monoclinic GeTaS₄ (P2/m) by r²SCAN+rVV10 -> average volume per atom 21 Å³ per atom